Calculated properties

V_N near the SiO2/GaN(1-100) interface, 4.4 Å deep in GaN, measured from interface 1, 4-fold coordinated by Ga / r2SCAN meta-GGA (remark: one site in one model; shallow levels aren't counted) / stable charge with the Fermi level at the VBM of GaN 1 e / stable charge with the Fermi level at the CBM of GaN 0.00 e
V_O near the Al2SiO5/GaN(0001) interface, amorphous Al2SiO5 on GaN(000-1) (N face), interface no. 2, 1.1 Å from the interface into the Al2SiO5 / r2SCAN meta-GGA (remark: one site in one model; shallow levels aren't counted; a lower structure may be missing) / stable charge with the Fermi level at the VBM of GaN 2 e / stable charge with the Fermi level at the CBM of GaN 0.00 e
substitutional C on the Ga site near the interface of Al2O3 on GaN(0001), d = 5.9 Å into GaN, interface 1: Ga-polar GaN(0001)/Al2O3 / HSE06 hybrid DFT (remark: one site in one model; shallow levels aren't counted) / stable charge with the Fermi level at the VBM of GaN 2 e / stable charge with the Fermi level at the CBM of GaN 1 e